DFT results

HLE17 predicts that SnPbSi6 (space group P-42m) (remark: doubtful) has an effective mass of electrons of 0.19 m_e.